Compound	System	Theory	Remark	Result
amorphous SiO₂ with a surface OH density of 4.1 nm⁻²	P atom (in ClP; bonded to Cl, and to 2 O of the surface) of the adsorbed product of the step O-H* + O-PCl2* → (O)2PCl* + HCl (earlier: PCl3 binds at O-H and loses Cl as HCl), coverage 0.69 per nm²	HSE06 ΔSCF on r2SCAN+rVV10 geometries	its lab check passed, but had no case like this; one small patch, and a learned potential made the glass; the surface is metastable, as it has a lower form; the product may have lower forms	P 2p3/2 BE (vs. E_vac of the adsorbate-free surface, one-point calibration to experiment) 139.47 eV
bare InP(110)	surface P atom (bonded to 3 In, and to Si of the adsorbate; 0.4 Å below the adsorbate-free surface's top heavy atom) beside reacted SiCl4 (split into Cl3Si (on P) and Cl (on In)), coverage 0.68 per nm²	HSE06 ΔSCF on r2SCAN+rVV10 geometries	its lab check passed, but had no case like this; other products may be lower	P 2p3/2 BE (vs. E_vac of the adsorbate-free surface, one-point calibration to experiment) 134.11 eV; P 2p3/2 binding energy shift relative to the substrate peak 0.77 eV
Al₂O₃ on (001) silicon	added P atom (bonded to 1 O at 1.65 Å and 2 Si at 2.30 to 2.31 Å; 0.5 Å into the Si from the interface) at a Si dangling bond (backed by two Si and one O) with P in place of the Si (charge 0; 0.5 Å into the Si from the interface) in a stack	r2SCAN ΔSCF on HSE06 geometries	atoms' shifts narrowly missed their lab check; one small model of the interface	P 2p3/2 peak position in binding energy (zero at the Si VBM, one-point experimental calibration) 129.73 eV